## LiInTe2 (Pnnm)
HSE06 results
lattice constant a: 6.943 Å
lattice constant b: 7.427 Å
lattice constant c: 4.238 Å
density: 5.729 g/cm³
mean distance to the nearest neighbour: 2.925 Å
mean distance from In to its 6 nearest neighbours: 2.985 Å
observed: LiInTe2 (tetragonal, I-42d): density = 4.87 g/cm³

## MgVRu2 (P4/mmm)
r2SCAN results
lattice constant a: 2.997 Å
lattice constant c: 6.268 Å

## Ga4Al2AsSb5 (P1), substitutional In on the Ga site (In(Ga)) (site 2 of 4), site fraction 1/12
r2SCAN results
lattice constant a: 4.312 Å
lattice constant b: 8.614 Å
lattice constant c: 9.631 Å
mean distance from the doped site to its 4 nearest neighbours: 2.748 Å
change in volume per atom: 1.104 %

## Nb3MoCo8 (P3m1), substitutional Cu on the Co site (Cu(Co)) (site 4 of 4), x_Cu = 4.17%
r2SCAN results
lattice constant a: 4.773 Å
lattice constant c: 7.820 Å
mean distance from the doped site to its 6 nearest neighbours: 2.420 Å
change in volume per atom: 0.238 %

## ordered InSe0.75S0.25 (R3m), substitutional Pb on the In site (Pb(In)) (site 1 of 4), site fraction 1/16
r2SCAN+D3(BJ) results
lattice constant a: 4.006 Å
lattice constant c: 50.30 Å
mean distance from the doped site to its 4 nearest neighbours: 2.850 Å
change in volume per atom: 1.378 %

## Pb3SnS4 (Pm), substitutional Bi on the Sn site (Bi(Sn)), site fraction 1/4
rVV10 results
lattice constant a: 6.015 Å
lattice constant b: 4.239 Å
lattice constant c: 8.498 Å
mean distance from the doped site to its 6 nearest neighbours: 2.942 Å
change in volume per atom: 0.017 %

## 2H-ScCuO2, substitutional Y on the Sc site (Y(Sc)), site fraction 1/8
r2SCAN results
lattice constant a: 3.258 Å
lattice constant c: 11.34 Å
mean distance from the doped site to its 6 nearest neighbours: 2.232 Å
change in volume per atom: 2.529 %

## In2AlAs3 (C2221), Si substituting for As (next to 2 Al and 2 In), 1 in 12
r2SCAN results
lattice constant a: 5.938 Å
lattice constant b: 17.91 Å
lattice constant c: 5.965 Å
mean distance from the doped site to its 4 nearest neighbours: 2.518 Å
change in volume per atom: 0.070 %